Simulation summary

## ZnO, Bi incorporated on the Zn sublattice (BiZn), charge +2, spin 1/2, about C3v symmetry, nucleus: Bi with 4 O at 2.10 to 2.11 Å, part of the defect, 2.1 Å from the atom with the most spin
PBEsol on HSE06 geometries results
remark: another electronic state than HSE06's; not a gapped ground state in this method; the isotropic part lacks core polarization
isotropic ²⁰⁹Bi hyperfine coupling a: 6468 MHz
axial ²⁰⁹Bi hyperfine coupling b (A∥ = a + 2b): 2.31 MHz